Simulation summary

am-InGaZnO₄, O atom (bonded to 2 In and 2 Ga; 2.80 Å from the defect) at an O vacancy holding one H (charge -1; as H on metal; the missing O was bonded to 2 Ga and 1 Zn; nearest metals In at 2.0 Å, In at 2.1 Å, In at 2.4 Å, Ga at 2.8 Å and Ga at 3.5 Å) | DFT-r2SCAN (remark: such values missed their lab check; a learned potential made the glass; it may ionize in a larger cell; metals trap two of the electrons, and in HSE06 such forms are almost never as stable as charge +1) | nuclear quadrupole coupling constant C_Q of ¹⁷O: -2.08 MHz | EFG asymmetry parameter η: 0.53